Computed values

In₇Te₁₀ (R32), temperature: 300 / Boltzmann equation in PET-OMAD, on a structure that the potential relaxed and DFT didn't / isotropic average of the lattice thermal conductivity κl at 300 K from MLP-based BTE calculations: 0.41 W/(m K) / κL along the highest-κL direction (BTE, MLIP, 300 K): 0.56 W/(m K) / lattice thermal conductivity along the least conductive direction at 300 K (BTE, machine-learned potential): 0.34 W/(m K) / ratio of κL along the most conductive direction to that along the least conductive at 300 K (Boltzmann transport, ML interatomic potential): 1.66 / isotropic average of κl at 300 K in the absence of isotopic disorder (MLFF-based Boltzmann transport calculation): 0.41 W/(m K) / MLIP-BTE average phonon linewidth normalized by frequency at 300 K: 2.69 %